1. Sn2Ga3NiY3 (P-62m): DFT (r2SCAN) absorptive part of the interband relative permittivity at 3 eV 20, absorptive part of the interband relative permittivity at 5 eV 7.2
2. Zr6Pd7Al16 (Fm-3m): DFT (r2SCAN) absorptive part of the interband relative permittivity at 0.5 eV 41, absorptive part of the interband relative permittivity at 0.75 eV 24, absorptive part of the interband relative permittivity at 1 eV 23, absorptive part of the interband relative permittivity at 1.25 eV 24, absorptive part of the interband relative permittivity at 1.5 eV 28, absorptive part of the interband relative permittivity at 2 eV 25